DFT results

Hf4MoPd (space group P4/mmm), (101) surface, 9.4 Å film by HSE06 -> computed bandgap energy 0.00 eV
YZr4N4 (space group I4/m) by r2SCAN+D3(BJ)-ATM -> computed bandgap energy 0.00 eV
InGa3BP5 (space group R3m) by r²SCAN -> computed bandgap energy 0.40 eV
PtCuAl, (110) film, thickness ≈ 8 Å, Co substituted for the outermost Cu by HSE06 -> computed bandgap energy 0.00 eV